Computed values

## K₃Ge(OH)S₃·H₂O [P-1, No. 2]
r2SCAN shifted to the HSE06 gap results
direct absorption edge (α = 1 μm⁻¹): 4.63 eV
computed offset of the absorption onset above the band gap: 0.35 eV
direct absorption edge (α = 10 μm⁻¹): 5.07 eV
linear absorption coefficient (direct transitions, 589 nm): 0.00 per μm
ideal solar cell efficiency for a 0.5 μm thick absorber with direct absorption only: 0.0 %

## PaMnAsO [P4/nmm]
r2SCAN results
average volume per atom: 16.1 A^3/atom

## Tl₂(SeH)I [P2₁/m, No. 11]
r2SCAN+rVV10 results
electric field gradient (EFG) Vzz at hydrogen nuclei: 1.69 ×10²¹ V/m²
asymmetry parameter η of the H EFG tensor: 0.01
abs(CQ) for H: 0.117 MHz
highest NQR transition frequency for H: 0.088 MHz
electric field gradient (EFG) Vzz at selenium nuclei: 34.4 ×10²¹ V/m²
asymmetry parameter η of the Se EFG tensor: 0.08

## Li2Ge2O5 [Ccc2]
r2SCAN shifted to the HSE06 gap results
refractive index for 589 nm light polarised parallel to the a-axis: 1.64
refractive index nb at 589 nm: 1.65
refractive index along the c axis at 589 nm: 1.65

## Ba₂YSnO₆ [Fm-3m, No. 225]
r2SCAN results
average oxygen spin moment with its induced spin polarisation included: 0.17 Bohr magnetons

## Sc₆CuSe₂ [P-62m, No. 189]
r2SCAN results
Drude plasma frequency: 2.41 eV
root-mean-square Fermi velocity: 2.19 ×10⁵ m/s
ρ0 × λ: 20.9 ×10⁻¹⁶ Ω m²
lowest free-carrier plasma energy: 1.34 eV
maximum plasma frequency: 3.73 eV
ρ × λ (best axis): 9.33 ×10⁻¹⁶ Ω m²

## LaFe₆Si₆ [P6/mmm, No. 191]
r2SCAN results
volume-normalized absorption cross section of a small nanosphere in water (400–700 nm): 12 μm²/μm³
volume-normalized absorption cross section of a small nanosphere in water (700–1350 nm): 5.0 μm²/μm³

## Mg₆Cu₇ [R-3m, No. 166]
r2SCAN results
density of states at the Fermi energy: 0.36 per eV per atom

## SrNp₂N₄ [Cmcm, No. 63]
r2SCAN results
average net Bader charge per Sr atom: 1.51 e
average net Bader charge per Np atom: 2.22 e
average net Bader charge per N atom: -1.49 e

## KTlUO₄ [I4mm, No. 107]
r2SCAN results
electric field gradient (EFG) Vzz at uranium nuclei: 39.7 ×10²¹ V/m²
asymmetry parameter η of the U EFG tensor: 0.00

## MgRhGe₂ [Cmcm, No. 63]
r2SCAN results
shear modulus G: 49.9 GPa
Young's modulus: 130 GPa
ν: 0.30
ρ_calc: 6.84 g cm⁻³
bulk modulus (K): 108 GPa
A^U: 0.67

## Ag₂PbHgBr₆ [R3, No. 146]
r2SCAN+rVV10 results
shortest Hg–Br distance: 2.76 Å
shortest Ag–Br distance: 2.80 Å
shortest Pb–Br distance: 2.96 Å